monoclinic β-Ga2O3 (C2/m) with 8.33% of the Ga atoms replaced by Nb (3.2×10²¹ cm⁻³), uncharged dopants in a regular array, each next to 6 oxygen atoms, r2SCAN lattice as before doping, mirror-only site symmetry, SOC ignored | HSE06 on r2SCAN geometries (remark: not checked against measurements) | calculated mean energy of the second-lowest majority-spin Nb d level in the gap (above the valence band edge) 4.30 eV | calculated bottom of the second-lowest majority-spin Nb d level in the gap (above the valence band edge) 4.18 eV | calculated top of the second-lowest majority-spin Nb d level in the gap (above the valence band edge) 4.36 eV | filling of the second-lowest majority-spin Nb d level in the gap 98 % | share on Nb of the second-lowest majority-spin Nb d level in the gap 80 %